First-principles data

With DFT-PBEsol, we obtain for monoclinic HfO$_{2}$ (threefold O site) a distance from O to Hf (the nearest Hf) of 2.03 Å, a stretching force constant between O and Hf (the nearest Hf) of 7.2 eV/Å², a distance from O to Hf (the 2nd nearest Hf) of 2.04 Å, a stretching force constant between O and Hf (the 2nd nearest Hf) of 6.7 eV/Å², a distance from O to Hf (the 3rd nearest Hf) of 2.12 Å and a stretching force constant between O and Hf (the 3rd nearest Hf) of 4.1 eV/Å².